Calculated properties

r2SCAN meta-GGA predicts that the Hᵢ–V_As pair in GaAs (gallium arsenide) (μ_tot(q = +1) = 1 μB, μ_tot(q = 0) = 0 μB) (remark: one charge is never the lowest (negative U); one vibration describes it poorly; such values missed their lab check) has an effective vibrational energy ħΩ of the charge +1 state along the +1/0 configuration coordinate of 9 meV, an electron–phonon coupling strength (Huang–Rhys factor) in charge state 0, from the geometry of charge state +1 of 48, an effective vibrational energy ħΩ of the charge 0 state along the +1/0 configuration coordinate of 14 meV and a spectral width of the emission at T = 0 K (e⁻ capture, initial q = +1) of 0.11 eV.

r2SCAN meta-GGA predicts that the V_N–Ti_Si pair in β-silicon nitride [P6₃/m] (N site surrounded by 3 Si atoms averaging 1.73 Å away, m_tot(q = +3) = 0 μB, m_tot(q = +2) = 1 μB, q = +3 not in its ground-state configuration) (remark: one charge is never the lowest (negative U); one charge would lose its carrier to a band; such values missed their lab check) has an effective vibrational energy ħΩ of the charge +3 state along the +3/+2 configuration coordinate of 27 meV, a reorganisation energy λ for q = +2, starting at the q = +3 equilibrium geometry of 1.17 eV, an electron–phonon coupling strength (Huang–Rhys factor) in charge state +2, from the geometry of charge state +3 of 30, an effective vibrational energy ħΩ of the charge +2 state along the +3/+2 configuration coordinate of 35 meV and a spectral width of the emission at T = 0 K (e⁻ capture, initial q = +3) of 0.46 eV.

HSE06 hybrid DFT gives a Ga_Ti center in rutile titanium dioxide (μ_tot(q = 0) = 1 μB, μ_tot(q = -1) = 0 μB) (remark: depends on the cell's size; such values missed their lab check) an effective vibrational energy ħΩ of the charge 0 state along the 0/-1 configuration coordinate of 26 meV, a reorganisation energy λ for q = -1, starting at the q = 0 equilibrium geometry of 1.42 eV, an electron–phonon coupling strength (Huang–Rhys factor) in charge state -1, from the geometry of charge state 0 of 43, an effective vibrational energy ħΩ of the charge -1 state along the 0/-1 configuration coordinate of 29 meV and a spectral width of the emission at T = 0 K (e⁻ capture, initial q = 0) of 0.53 eV.

HISS gives a Nᵢ center in ordered Hf₀.₅Zr₀.₅O₂ [Pc] (N↑ − N↓ equivalent to 1 μB at q = +4 and 0 μB at q = +3, higher-lying local minimum at q = +4) (remark: one charge is never the lowest (negative U); such values missed their lab check) an effective vibrational energy ħΩ of the charge +4 state along the +4/+3 configuration coordinate of 27 meV, a reorganisation energy λ for q = +3, starting at the q = +4 equilibrium geometry of 1.43 eV, an electron–phonon coupling strength (Huang–Rhys factor) in charge state +3, from the geometry of charge state +4 of 43, an effective vibrational energy ħΩ of the charge +3 state along the +4/+3 configuration coordinate of 29 meV and a spectral width of the emission at T = 0 K (e⁻ capture, initial q = +4) of 0.55 eV.